## Cl_int inside the layer in free-standing BiOCl monolayer
rev-vdW-DF2 results
remark: the same atoms are lower as another defect; not checked against measurements
E^f[D^0] with Cl₂(g) as the reservoir: 4.63 eV

## S on Se's site in free-standing monolayer PdSe2 (pentagonal)
r²SCAN+rVV10 results
remark: not checked against measurements
formation energy when neutral (from α-S and solid Se): -0.02 eV

## C on B's site beside C on N's site in free-standing monolayer h-BN
HSE06 results
remark: a lower bound, as the guest's own compounds aren't counted; not checked against measurements
E_f (q = 0), B-rich, μ_C from graphite: 2.10 eV
E_f (q = 0), N-rich, μ_C from graphite: 2.10 eV

## vanadium on W's site in free-standing monolayer WSe2 (2H) under 2% biaxial compression
rev-vdW-DF2 results
remark: a lower bound, as the guest's own compounds aren't counted; not checked against measurements
E_f (q = 0, W-rich, μ_V = μ(bcc V)): -0.24 eV
E_f (q = 0, Se-rich, μ_V = μ(bcc V)): -1.69 eV

## substitutional Ta on the Pt site in freestanding 1T-PtSe₂ monolayer
HSE06 results
remark: a hybrid suits the metal reservoir poorly; a lower bound, as the guest's own compounds aren't counted; not checked against measurements
E_f (q = 0, Pt-rich, μ_Ta = μ(bcc Ta)): -0.34 eV
E_f (q = 0, Se-rich, μ_Ta = μ(bcc Ta)): -1.89 eV

## Y_W–V_S complex in free-standing monolayer 2H-WS₂
HSE06 results
remark: a lower bound, as the guest's own compounds aren't counted; not checked against measurements
E^f[D^0] at the W-rich limit, with hcp Y as the Y reservoir: 2.11 eV
E^f[D^0] at the S-rich limit, with hcp Y as the Y reservoir: 0.74 eV

## SH on P's site in free-standing monolayer phosphorene
HSE06 results
remark: not checked against measurements
formation energy when neutral (from α-S, H2 gas and black P): 0.40 eV
formation energy when neutral (with P from the monolayer itself and the rest from the elements): 0.41 eV

## freestanding TiS₃ monolayer with one inner S atom replaced by Ti
HSE06 results
remark: depends on the cell's size; the same atoms are lower as another defect; not checked against measurements
formation energy when neutral (from hcp Ti and α-S): 1.67 eV
E_form of the neutral defect, Ti-rich: 0.17 eV
E_form of the neutral defect, S-rich: 6.15 eV

## substrate-free 1L 2H-MoSe₂ with one Na adatom
r²SCAN+rVV10 results
remark: depends on the cell's size; a carrier spreads over the cell; not checked against measurements
neutral-state formation energy with body-centred cubic sodium as the reference phase: -0.14 eV

## N on Mo's site in free-standing monolayer MoSi2N4
r²SCAN+rVV10 results
remark: not checked against measurements
formation energy when neutral (from N2 gas and bcc Mo): 10.26 eV

## a vacancy of Ga in free-standing monolayer GaS
rev-vdW-DF2 results
remark: not checked against measurements
neutral defect formation energy relative to bulk Ga: 3.11 eV
E_form of the neutral defect, Ga-rich: 3.11 eV
E_form of the neutral defect, S-rich: 1.83 eV

## an adatom of Cl on free-standing monolayer 1T-SnS2
HSE06 results
remark: not checked against measurements
E^f[D^0] with Cl₂(g) as the reservoir: 0.82 eV

## Zr_Mo–V_S complex in free-standing monolayer 2H-MoS₂
rev-vdW-DF2 results
remark: not checked against measurements
formation energy when neutral (from hcp Zr, bcc Mo and α-S): 2.37 eV

## N_int inside the layer in free-standing WSi₂N₄ monolayer
rev-vdW-DF2 results
remark: the same atoms are lower as another defect; not checked against measurements
E^f[D^0] with N₂(g) as the reservoir: 5.77 eV

## Fe substituting for Mo in free-standing monolayer 2H-MoTe₂
rev-vdW-DF2 results
remark: its spin or shape changed in this method; not checked against measurements
ΔH_f of the neutral defect from bcc Fe and bcc Mo: 1.52 eV

## substitutional defect O_Se in an unsupported InSe sheet one monolayer thick
rev-vdW-DF2 results
remark: not checked against measurements
E_form (neutral, O₂(g) and Se(s) reservoirs): -1.15 eV

## Te adatom on free-standing monolayer GaTe
rev-vdW-DF2 results
remark: not checked against measurements
neutral defect formation energy relative to bulk Te: 1.33 eV
E_form of the neutral defect, Ga-rich: 1.90 eV
E_form of the neutral defect, Te-rich: 1.33 eV

## S on Se's site in free-standing monolayer GaSe
HSE06 results
remark: a lower bound, as the guest's own compounds aren't counted; not checked against measurements
neutral defect formation energy under Ga-rich conditions, with μ_S referenced to α-S: -1.52 eV
neutral defect formation energy under Se-rich conditions, with μ_S referenced to α-S: -0.10 eV

## isolated H adatom on an unsupported 1T-ZrSe₂ monolayer
HSE06 results
remark: depends on the cell's size; not checked against measurements
E^f[D^0] with H₂(g) as the reservoir: 1.02 eV

## O on Sn's site in free-standing monolayer SnO
r²SCAN+rVV10 results
remark: the same atoms are lower as another defect; depends on the cell's size; not checked against measurements
neutral formation energy with elemental references O₂ gas and α-tin: 3.53 eV
E_form of the neutral defect, Sn-rich: 6.17 eV
E_form of the neutral defect, O-rich: 0.90 eV

## isolated O adatom on an unsupported 1T-SnSe₂ monolayer
HSE06 results
remark: the same atoms are lower as another defect; not checked against measurements
E^f[D^0] with O₂(g) as the reservoir: -0.52 eV

## Zr on Hf's site in free-standing monolayer 1T-HfS2
r²SCAN+rVV10 results
remark: a lower bound, as the guest's own compounds aren't counted; not checked against measurements
E^f[D^0] at the Hf-rich limit, with hcp Zr as the Zr reservoir: 0.03 eV
E^f[D^0] at the S-rich limit, with hcp Zr as the Zr reservoir: -5.18 eV

## vacancy of S beside a vacancy of S in free-standing monolayer PdS2 (pentagonal)
HSE06 results
remark: a hybrid suits the metal reservoir poorly; not checked against measurements
E_form of the neutral defect relative to bulk α-S: 4.64 eV
E_form of the neutral defect, S-rich: 4.64 eV
E_form of the neutral defect, Pd-rich: 3.36 eV